Simulation summary

According to r2SCAN, Ag1 Al5 Ca1 Pt1 [Imm2, no. 44] has a second-order elastic constant C11 of 145 GPa, a second-order elastic constant C12 of 58.1 GPa, a second-order elastic constant C13 of 45.4 GPa, a second-order elastic constant C22 of 160 GPa, a second-order elastic constant C23 of 68.9 GPa and a second-order elastic constant C33 of 163 GPa. According to r2SCAN, Al1 Ba3 N3 [P6_3/m, no. 176] has a ratio of bulk modulus to shear modulus of 1.96, a compressional wave velocity of 3.38 km/s, a shear sound velocity of 1.86 km/s, an average acoustic velocity of 2.07 km/s, a Debye temp. of 216 K and a glass limit of κ_lat of 0.49 W m-1 K-1. According to r2SCAN, Ge1 La2 Pd2 Sb1 [P-6m2, no. 187] has an average Bader volume of La of 22.7 Å3, an average Bader volume of Pd of 23.9 Å3, an average Bader volume of Ge of 24.9 Å3 and an average Bader volume of Sb of 29.2 Å3. According to HSE06, RbBiNb2O7 [Pmc21] has a calculated band-gap energy of 3.89 eV. At the r2SCAN level, In5 La1 Pd1 [P4/mmm, no. 123] shows a NN Pd–In separation of 2.81 Å, a nearest-neighbour spacing d(In–In) of 2.99 Å and a NN La–In separation of 3.33 Å. According to r2SCAN, Sc6 Se8 Ti1 [Fm-3m, no. 225] has a formation enthalpy of -1.82 eV per atom. According to r2SCAN + spin-orbit coupling, Li3Y2ScTe6 [C2/m] has a valence-band ΔSO of 0.92 eV, a spin-splitting energy ΔE (VB) of 0.00 meV, a linear-in-k valence-band spin-splitting parameter of 0.00 eV Å, a conduction-band spin splitting of 0.00 meV and a spin-splitting parameter α of the conduction band of 0.00 eV Å. According to r2SCAN, Co1 Ge2 La1 Mg1 [I-4m2, no. 119] has a formation enthalpy of -0.50 eV per atom. At the r2SCAN level, Ga1 La4 N1 Zn1 [Cmcm, no. 63] shows a real dielectric function ε1(633 nm) of -0.07 and an imaginary part of the dielectric function at 633 nm of 19. According to r2SCAN+rVV10, As1 Au1 Se4 [P-1, no. 2] has an occupied Se 4p band centre relative to the VBM of -2.52 eV. At the r2SCAN level, Bi1 Ga2 Rh5 Y2 [P4/mbm, no. 127] shows an imaginary part of the dielectric constant due to interband transitions at 3 eV of 12 and an imaginary part of the dielectric constant due to interband transitions at 5 eV of 10. At the r2SCAN level, B1 Cu1 Rh1 [Fdd2, no. 43] shows a Rh 4d PDOS per atom integrated over occupied states of 8.2, a rhodium 4d band centre (filled states only, Fermi level at zero) of -3.75 eV, a Cu 3d PDOS per atom integrated over occupied states of 9.7, a copper 3d band centre (filled states only, Fermi level at zero) of -3.10 eV, a B 2p PDOS per atom integrated over occupied states of 2.5 and a boron 2p band centre (filled states only, Fermi level at zero) of -4.76 eV. According to r2SCAN+rVV10, Bi1 Cd1 Na1 [P6_3mc, no. 186] has a V/N of 27.5 Å³/atom. According to r2SCAN + spin-orbit coupling, B6 Ba7 O18 Zr1 [R-3, no. 148] has a spin-splitting energy ΔE (VB) of 0.00 meV, a linear-in-k valence-band spin-splitting parameter of 0.00 eV Å, a conduction-band spin splitting of 0.00 meV and a spin-splitting parameter α of the conduction band of 0.00 eV Å. According to r2SCAN, Ir3 Mg5 [Cmmm, no. 65] has a spectral extent of optical hyperbolicity of 0.00 eV and a mean imaginary dielectric constant ε₂ due to interband transitions at wavelengths of 800 to 2500 nm of 43. According to r2SCAN, Al1 Fe1 La4 [P-1, no. 2] has a maximum spin moment within an atomic sphere of 2.49 μ_B. At the r2SCAN level, Pd3 Pt1 Si4 Y2 [P-4m2, no. 115] shows a maximum ρλ over the transport axes of 20.8 ×10⁻¹⁶ Ω m². According to r2SCAN, trigonal KLiSO4 has a band-gap shift per unit pressure of 85.9 meV/GPa, a calculated volumetric deformation potential of the energy gap of -3.39 eV, a calculated volume deformation potential of the minimum direct band gap of -3.39 eV and a bulk modulus B of 39.5 GPa. According to HSE06, Cl1 Mo1 Na3 O4 [P4/nmm, no. 129] has a calculated minimum direct band gap of 5.91 eV and a calculated Eg (with SOC) of 5.87 eV. According to r2SCAN, Ge2 Ir1 La1 Si1 [I4mm, no. 107] has a K0 of 116 GPa. According to r2SCAN, Ni1 Zn1 Zr1 [P-62m, no. 189] has an ωp of 3.77 eV, a Fermi-surface rms average of vF of 3.60 ×10⁵ m/s, an electrical resistivity times electron MFP of 13.1 ×10⁻¹⁶ Ω m², an ωp,min of 3.22 eV, a maximum plasma frequency of 4.68 eV and a ρλ product along the best axis of 8.96 ×10⁻¹⁶ Ω m². At the r2SCAN level, Co6 Sn1 Y12 [Im-3, no. 204] shows an ωp of 0.98 eV, a Fermi-surface rms average of vF of 1.30 ×10⁵ m/s, an electrical resistivity times electron MFP of 74.9 ×10⁻¹⁶ Ω m² and a degree of spin polarization of the current of 36 %. At the r2SCAN level, Al1 Ru1 W1 [Cmcm, no. 63] shows an imaginary part of the dielectric constant due to interband transitions at 3 eV of 18 and an imaginary part of the dielectric constant due to interband transitions at 5 eV of 14. At the r2SCAN level, O5 Sr2 Te1 [Cmcm, no. 63] shows a hole effective mass along a of 2.4 m_0 and a hole mass parallel to the c-axis of 17 m_0.